Q: What does r²SCAN molecular dynamics give for the As PKA in InGaAs2 (CuAu-ordered zinc blende structure, bonded to 2 Ga and 2 In, 144-atom cell at 0 K, kicked along [1 -0.47 -0.69], 56° from pointing at a bonded neighbour, on a line that passes 1.2 Å from the In atom 4.8 Å ahead, one trajectory after a recoil of 13.1 eV)?
A: The number of vacant As sites left is 1, the number of vacant Ga sites left is 0.00, the number of vacant In sites left is 0.00, the number of atoms left out of place (interstitial, shifted or on another element's site) is 1, the number of atoms that took a like atom's site is 0.00 and the final distance of the struck atom from its site is 5.7 Å.